Computed values

compound & system & theory & log₁₀(k_−1/s⁻¹), reverse step, per site with θ = 1 for each reacting adsorbate, T = 300 °C \\
\hline
reaction Ru(cyclo[C(CHCH3)CHCHCHCH])(dmpd)* → Ru(dmpd)* + cyclo[C(CHCH3)CHCHCHCH]* on Ru(0001) & dmpd: 2,4-dimethylpentadienyl & harmonic transition-state theory on RPBE//rev-vdW-DF2 & 2.7 \\